HSE06 gives KTlS in P3m1 a lowest zone-center optical phonon frequency (negative if imaginary) of 79.61 cm^-1.
SevenNet-0 (machine-learned potential) predicts that HfAgGa in No. 187 has a lowest zone-center optical phonon frequency (negative if imaginary) of 71.48 cm^-1.
HSE12s predicts that Sr3Bi2 in No. 164 has a lowest zone-center optical phonon frequency (negative if imaginary) of 55.83 cm^-1.
r²SCAN predicts that In2Al3PAs4 in I-4m2 has a lowest zone-center optical phonon frequency (negative if imaginary) of 50.74 cm^-1, a relative permittivity ε_r (electronic contribution, averaged over directions) of 9.259 and an orientationally averaged refractive index in the long-wavelength limit of 3.043.
WC gives K2CdCl2Br2 in No. 139 (keeping the Rb2CdCl2Br2 lattice) a lowest zone-center optical phonon frequency (negative if imaginary) of 24.35 cm^-1.
MACE-MPA-0 (machine-learned potential) gives TiMn2Ga in No. 225 (+1.2% biaxial strain parallel to (001)) a lowest zone-center optical phonon frequency (negative if imaginary) of 192.8 cm^-1.
PBEsol predicts that CsScS2 in No. 166 has a lowest zone-center optical phonon frequency (negative if imaginary) of 71.99 cm^-1, a relative permittivity ε_r (electronic contribution, averaged over directions) of 6.147, an orientationally averaged refractive index in the long-wavelength limit of 2.479 and a birefringence (n_e − n_o) of -0.234.
PBEsol predicts that LaVO4 in I41/a has a lowest zone-center optical phonon frequency (negative if imaginary) of 104.2 cm^-1.
HSE06 predicts that VO in No. 129 (under +2.25% shear between [100] and [001]) has a lowest zone-center optical phonon frequency (negative if imaginary) of 101.0 cm^-1.
r²SCAN predicts that Tl2SnCd2Te4 in No. 12 (keeping the Tl2SnZn2Te4 lattice) has a lowest zone-center optical phonon frequency (negative if imaginary) of 30.47 cm^-1.
PBEsol predicts that LaAuSO2 in P21 (-1.2% biaxial strain in the (001) plane) has a lowest zone-center optical phonon frequency (negative if imaginary) of 43.30 cm^-1.
HSE06 predicts that LaPdGa2Si in No. 44 has a lowest zone-center optical phonon frequency (negative if imaginary) of 53.56 cm^-1.
PET-MAD-S 1.6 (machine-learned potential) gives ZrV3 in No. 225 (keeping the TiV3 lattice) a lowest zone-center optical phonon frequency (negative if imaginary) of 179.7 cm^-1.
r²SCAN+rVV10 gives MoO2I2 in No. 9 (keeping the MoO2Br2 lattice) a lowest zone-center optical phonon frequency (negative if imaginary) of 48.10 cm^-1.
PET-OMat-S (machine-learned potential) gives ordered CdSe0.2Te0.8 in No. 160 a lowest zone-center optical phonon frequency (negative if imaginary) of 21.02 cm^-1.
HSEsol predicts that Mo2N in P63/mmc has a lowest zone-center optical phonon frequency (negative if imaginary) of -41.37 cm^-1.
SevenNet-0 (machine-learned potential) predicts that MgZr3N in No. 221 has a lowest zone-center optical phonon frequency (negative if imaginary) of 106.7 cm^-1.
r²SCAN predicts that Li7O2Cl3 in No. 139 has a lowest zone-center optical phonon frequency (negative if imaginary) of 104.8 cm^-1, a relative permittivity ε_r (electronic contribution, averaged over directions) of 2.909, an orientationally averaged refractive index in the long-wavelength limit of 1.706 and a birefringence (n_e − n_o) of -0.004.
PBEsol gives Ba3GaN3 in P63/m a lowest zone-center optical phonon frequency (negative if imaginary) of 66.77 cm^-1, a lattice thermal conductivity at 300 K, averaged over x, y and z of 2.136 W/m-K, a 300 K lattice thermal conductivity (LTC) transverse to the c axis of 1.673 W/m-K, a c-axis component of the lattice thermal conductivity tensor at 300 K of 3.062 W/m-K and an average lattice thermal conductivity of the isotopically pure crystal at 300 K of 2.140 W/m-K.
EAM (force field) predicts that PtPd2 in No. 63 (ε_[001] = -1.5%, uniaxial) has a lowest zone-center optical phonon frequency (negative if imaginary) of 98.86 cm^-1.
PBEsol predicts that MgCuPtAl in No. 216 has a lowest zone-center optical phonon frequency (negative if imaginary) of 104.8 cm^-1, a λ of 0.378 and a mean free path of electrons at 300 K of 15.01 nm.
LDA gives AsTe3 in No. 47 (keeping the SbTe3 lattice) a lowest zone-center optical phonon frequency (negative if imaginary) of -40.80 cm^-1.
MACE-MPA-0 (machine-learned potential) gives Pb3CdS2Se2 in No. 166 a lowest zone-center optical phonon frequency (negative if imaginary) of 34.49 cm^-1.
HSE06 gives L12 NiPt3 (remark: doubtful) a lowest zone-center optical phonon frequency (negative if imaginary) of 116.4 cm^-1.
rev-vdW-DF2 gives CsAgC2 in P4/mmm a lowest zone-center optical phonon frequency (negative if imaginary) of 31.81 cm^-1.
optPBE-vdW gives K2SnBr4 in No. 12 (remark: doubtful: it relaxed to a cell whose proportions differ from the given one's by over 8%) a lowest zone-center optical phonon frequency (negative if imaginary) of 37.92 cm^-1.
r²SCAN gives ZnSiO3 in No. 161 a lowest zone-center optical phonon frequency (negative if imaginary) of 103.7 cm^-1 and a 300 K lattice thermal conductivity (LTC) transverse to the c axis of 10.67 W/m-K.
HSE06 gives SrPdAl3 in I4mm (+3.38% shear strain between [001] and [110]) a lowest zone-center optical phonon frequency (negative if imaginary) of 104.3 cm^-1.
r²SCAN gives Hg5ZnSe2Te4 in No. 156 (keeping the Cd5ZnSe2Te4 lattice) a lowest zone-center optical phonon frequency (negative if imaginary) of 14.21 cm^-1.
PBEsol predicts that ordered In0.2Ga0.8P in No. 119 has a lowest zone-center optical phonon frequency (negative if imaginary) of 61.97 cm^-1, a relative permittivity ε_r (electronic contribution, averaged over directions) of 10.86, a lattice thermal conductivity at 300 K, averaged over x, y and z of 43.16 W/m-K, a 300 K lattice thermal conductivity (LTC) transverse to the c axis of 50.65 W/m-K, an average lattice thermal conductivity of the isotopically pure crystal at 300 K of 45.45 W/m-K and an orientationally averaged refractive index in the long-wavelength limit of 3.295.
r²SCAN predicts that InGa2AsSb2 in No. 156 (-3% biaxial strain parallel to (10-10)) has a lowest zone-center optical phonon frequency (negative if imaginary) of 31.94 cm^-1.
r²SCAN gives MgCd4SSe4 in Imm2 a lowest zone-center optical phonon frequency (negative if imaginary) of 35.81 cm^-1, a lattice thermal conductivity at 300 K, averaged over x, y and z of 5.146 W/m-K and an average lattice thermal conductivity of the isotopically pure crystal at 300 K of 5.248 W/m-K.